DFT results

Crystal; Method; Remark; E_HO − E_VBM(bulk) [eV]; Lowest unoccupied level minus the bulk CBM [eV]
the Σ33 (441)[1-10] symmetric tilt grain boundary in rock-salt MgO; DFT-r2SCAN; from thin grains and few k-points, so it can be tenths of an eV off; 1.05; -1.20
(120) twin boundary in monoclinic ZrO2; DFT-PBEsol; from thin grains and few k-points, so it can be tenths of an eV off; 0.05; 0.16
Σ19 (116)[1-10] symmetric tilt grain boundary in diamond-cubic Si; DFT-r2SCAN; "from thin grains and few k-points, so it can be tenths of an eV off; a lower structure may exist; may depend on the cell's size"; -0.09; -0.05
the (-112) twin boundary in β-Ga2O3; DFT-PBEsol; "from thin grains and few k-points, so it can be tenths of an eV off; the two grains' band edges are offset, which narrows the gap"; -0.04; 0.10
(100) twin boundary in monoclinic HfO2; DFT-r2SCAN; from thin grains and few k-points, so it can be tenths of an eV off; 0.01; 0.00
(211) twin boundary in rutile SnO2; DFT-PBEsol; from thin grains and few k-points, so it can be tenths of an eV off; 0.49; -0.08
Σ3 [1-10] (110)/(114) asymmetrical tilt grain boundary in diamond-structure carbon; DFT-PBEsol; "from thin grains and few k-points, so it can be tenths of an eV off; the two grains' band edges are offset, which narrows the gap; may depend on the cell's size"; -0.02; -2.34
Σ3 (112)[1-10] symmetric tilt grain boundary in diamond-cubic Ge; DFT-r2SCAN; from thin grains and few k-points, so it can be tenths of an eV off; -0.30; 0.08